Simulation summary

clean TiN(100), reaction [C4H9S]* + Mo(C6H6)2 → [C4H9S]Mo(C6H6)* + C6H6 at a full inhibitor layer of butanethiol (bound by BuSH → C4H9S* + ½ H2; 5.6 per nm²), 10 Pa gas pressure, 1.78 nm² cell by transition-state theory on optB88-vdW//r²SCAN+rVV10 (remark: not checked against measurements; from a constrained structure, not a true saddle; its electronic state is in doubt; the reference layer relaxed to a lower form; with estimated vibrations) => activation energy for reaction out of the adsorbed state from the Arrhenius equation at 250 °C 5.70 eV, base-10 logarithm of the unimolecular rate constant from the adsorbed state in s⁻¹ at 250 °C -42.1
ZnInGaO4 (R3m), La on Zn's site by r²SCAN => net atomic charge of La from Bader analysis, defect charge state +1 2.09 e
transition state for diffusion of H into the Si-terminated tetragonal WSi2(112) surface, H coverage 1.2 atoms/nm², between the most stable subsurface sites at depths of up to 2.15 Å and 2.15–4.3 Å by rev-vdW-DF2 => vertical position of H above the clean surface's outermost atoms -3.27 Å, H–Si NN distance 1.74 Å, H–W NN distance 1.75 Å, Bader charge on H -0.57 e
clean (110) surface of molybdenum, C atom (bonded to O and 2 C, and to Mo of the surface; C-O 1.41 Å, C-C 1.47 to 1.51 Å, C-surface Mo 2.22 Å) of intact adsorbed hexafluoroacetylacetone (enol), adsorbed at a surface density of 0.89 × 10¹⁴ per cm² by r²SCAN ΔSCF on r²SCAN+rVV10 geometries (remark: not checked against measurements) => core-level C 1s binding-energy shift (relative to C bonded to O and 2 C in gaseous Hhfac, 1.23, 1.43 and 1.54 Å from its heavy neighbours, after adding the adsorbate-free surface's work function) -4.39 eV, initial-state part of the C 1s shift (relative to C bonded to O and 2 C in gaseous Hhfac, 1.23, 1.43 and 1.54 Å from its heavy neighbours, after adding the adsorbate-free surface's work function) -1.21 eV, final-state (screening) part of the C 1s shift (relative to C bonded to O and 2 C in gaseous Hhfac, 1.23, 1.43 and 1.54 Å from its heavy neighbours, after adding the adsorbate-free surface's work function) -3.18 eV